| Formula | Functional | Remark | Result | experiment |
|---|---|---|---|---|
| PtS₂ (0001) (P-3m1) on top of TiO₂ (100) (P4₂/mnm) | r2SCAN+rVV10 with HSE06 band edges | - | VBO (PtS₂ relative to TiO₂) 2.34 eV; CBO (PtS₂ relative to TiO₂) 0.167 eV | - |
| ScAlN₂ (100) (Pmc2₁) [wurtzite (11-20)] on top of K₃As (0001) (P6₃/mmc) | r2SCAN+rVV10 with HSE06 band edges | - | VBO (ScAlN₂ relative to K₃As) -0.358 eV; CBO (ScAlN₂ relative to K₃As) 3.12 eV | - |
| Sb₂Te₃ (0001) (R-3m) on top of PrCuS₂ (001) (P2₁/c) | r2SCAN+rVV10 with HSE06 band edges | 4f levels left out | VBO (Sb₂Te₃ relative to PrCuS₂) 0.768 eV; CBO (Sb₂Te₃ relative to PrCuS₂) -1.08 eV | - |
| LiNbO₃ (11-20) (R3c) on top of ZrO₂ (110) (P2₁/c) | r2SCAN+rVV10 with HSE06 band edges | - | VBO (LiNbO₃ relative to ZrO₂) -0.700 eV; CBO (LiNbO₃ relative to ZrO₂) -0.866 eV | - |
| C (100) (Fd-3m) on top of Na₃P (0001) (P6₃/mmc), coincidence cell 3 | r2SCAN+rVV10 with HSE06 band edges | - | VBO (C relative to Na₃P) -1.49 eV; CBO (C relative to Na₃P) 2.66 eV | - |
| Ca₄As₂O (103) (I4/mmm) on top of AlAs (110) (F-43m) | r2SCAN+rVV10 with HSE06 band edges | - | VBO (Ca₄As₂O relative to AlAs) 0.399 eV; CBO (Ca₄As₂O relative to AlAs) 0.278 eV | - |
| AgScSe₂ (0001) (P-3m1) on top of TiO₂ (110) (P4₂/mnm), coincidence cell 2 | r2SCAN+rVV10 with HSE06 band edges | - | VBO (AgScSe₂ relative to TiO₂) 2.82 eV; CBO (AgScSe₂ relative to TiO₂) 0.800 eV | - |
| CaHBr (001) (P4/nmm) on top of CuInS₂ (101) (I-42d), coincidence cell 2 | r2SCAN+rVV10 with HSE06 band edges | - | VBO (CaHBr relative to CuInS₂) -1.60 eV; CBO (CaHBr relative to CuInS₂) 2.37 eV | - |
| Li₂S (111) (Fm-3m) on top of GaAs (111)A (F-43m), coincidence cell 3 | r2SCAN+rVV10 with HSE06 band edges | - | VBO (Li₂S relative to GaAs) -2.19 eV; CBO (Li₂S relative to GaAs) 0.833 eV | - |
| Sr₃P₄ (110) (Fdd2) on top of Ga₂O₃ (100) (C2/m) | r2SCAN+rVV10 with HSE06 band edges | - | VBO (Sr₃P₄ relative to Ga₂O₃) 3.52 eV; CBO (Sr₃P₄ relative to Ga₂O₃) 0.853 eV | - |
| P21/m TiS3(10-1) on P42/mnm MgF2(110), fit 2 | r2SCAN+rVV10 with HSE06 band edges | - | VBO (TiS₃ relative to MgF₂) 5.80 eV; CBO (TiS₃ relative to MgF₂) -2.74 eV | - |
| Cmc21 Sr2Nb2O7(010) on Pm-3m SrTiO3(100), fit 2 | r2SCAN+rVV10 with HSE06 band edges | - | VBO (Sr₂Nb₂O₇ relative to SrTiO₃) -0.902 eV; CBO (Sr₂Nb₂O₇ relative to SrTiO₃) -0.186 eV | - |
| TiNiSn (100) (F-43m) on top of ZnGa₂O₄ (100) (Fd-3m), coincidence cell 2 | r2SCAN+rVV10 with HSE06 band edges | - | VBO (TiNiSn relative to ZnGa₂O₄) 3.75 eV; CBO (TiNiSn relative to ZnGa₂O₄) -0.0696 eV | - |
| SrTiO₃ (100) (Pm-3m) on top of SnO₂ (100) (P4₂/mnm), coincidence cell 2 | r2SCAN+rVV10 with HSE06 band edges | - | VBO (SrTiO₃ relative to SnO₂) 0.969 eV; CBO (SrTiO₃ relative to SnO₂) 1.45 eV | the interface of SnO2 with SrTiO3: valence band offset 0.85 eV (SrTiO3's edge is the higher) |
| SrMg₂Bi₂ (0001) (P-3m1) on top of WSe₂ (0001) (P6₃/mmc) | r2SCAN+rVV10 with HSE06 band edges | - | VBO (SrMg₂Bi₂ relative to WSe₂) 1.45 eV; CBO (SrMg₂Bi₂ relative to WSe₂) 0.600 eV | - |
| Er₂O₂Se (0001) (P-3m1) on top of Al₂O₃ (0001) (R-3c) | r2SCAN+rVV10 with HSE06 band edges | 4f levels left out | VBO (Er₂O₂Se relative to Al₂O₃) 3.97 eV; CBO (Er₂O₂Se relative to Al₂O₃) -1.25 eV | - |